First-principles data

compound, symmetry, system, method, remark, result
ordered Hf₀.₅Zr₀.₅O₂, Pc, "Vac_O-C_O pair, polar orthorhombic phase, Hf and Zr in alternate (001) planes, charge 0, on the O site with 2 Zr at 2.03 to 2.16 Å and 1 Hf at 2.13 Å and the O site with 2 Zr at 2.04 to 2.16 Å and 1 Hf at 2.13 Å, atom: O with 2 Hf at 2.09 to 2.15 Å and 1 Zr at 2.10 Å, 2.6 Å from the defect", HSE06 ΔSCF on r2SCAN geometries, such values missed their lab check, core-level O 1s binding-energy shift (relative to the same site in the perfect crystal) 0.26 eV; core-level O 1s binding-energy shift (relative to the mean over O's sites in the perfect crystal) 0.02 eV
elementary step SiN(C(CH₃)(NCH₃))(CH₃)* → Si* + Me-amd* over Ru(0001), -, "Me-amd: N,N'-dimethylacetamidinate", RPBE//rev-vdW-DF2, not checked against measurements, reaction energy (each species adsorbed separately) -0.38 eV
"N-WF₅* on amorphous Si₃N₄ (4.3 NH₂ nm⁻², 4.3 NH nm⁻²) formed from WF₆ and N-H* by HF elimination", -, "H2 adsorbed, 1.16 nm² cell", r2SCAN+rVV10, one patch of a glass that a learned potential made; the precursor's own reaction is doubtful; the slab has a lower form, "change in the cell's dipole moment on adsorption (positive if its positive end points outward) 0.01 e Å; zero-point correction to the adsorption energy 0.05 eV; harmonic entropy of adsorption (250 °C, 1 bar) -75 J/(mol K)"
magnesia (MgO), -, "S_O, net spin 0 μB at charge +4 and 1 μB at charge +3", r2SCAN meta-GGA, one charge is never the lowest (negative U); the spin is unsure; an unsure charge correction; one vibration describes it poorly; one charge would lose its carrier to a band; from an extrapolated curve; such values missed their lab check, "Huang Rhys factor (charge +4, from the geometry of charge +3) 67"
bare Ta(110), -, "ordered monolayer of the carboxylic acid C19H38O2 (R-COOH → RCOO* + ½ H2, R = octadecyl), 3.72 molecules per nm², 2 per cell", optB88-vdW on rev-vdW-DF2 geometries, "this kind of calculation missed its lab check; such changes were mostly too negative; noisy by about 0.05 eV; a carboxylate has bent over, and binds through its carbon too", change in work function on coating -1.73 eV
amorphous Al2O3 with 7.2 OH per nm², -, "full inhibitor layer of pinacolborane (bound by HBpin + H* → BC6H12O2* + H2), 1.11 nm² cell, 2.7 molecules per nm²", r2SCAN+rVV10, one patch of a glass that a learned potential made; the slab has a lower form, highest occupied level of the slab (relative to vacuum) -6.04 eV; lowest unoccupied level of the slab (relative to vacuum) -1.43 eV
Si-O bond-breaking step in wet etching of low-k SiCOH (modeled by the Si(CH₃)₂F-OSiH₃ cluster) by HF in water, -, "3 further explicit waters, etchant at 1 mol/L, associative path", ωB97M-V/SMD//B3LYP-D4, this method missed its lab check, "Gibbs energy barrier at 25 °C (largest rise from the reactants or any minimum reached first) 68.8 kJ/mol; log10 of the Eyring rate per bond in s⁻¹ (25 °C, 1 mol/L of etchant) 0.7; log10 of the second-order Eyring rate constant per bond in L mol⁻¹ s⁻¹ (25 °C, dilute limit) 0.7"
gas-phase dissociation WPhCl5⁻ → WPhCl4 + Cl⁻, -, -, ωB97M-V//ωB97X-D3(BJ), not checked against measurements; far from the other functionals, dissociation energy at 0 K 2.26 eV